1. orthorhombic Hf2PdO (No. 63): BEEF-vdW average DOS within approximately ±0.2 eV of the Fermi level 0.348 states/eV per atom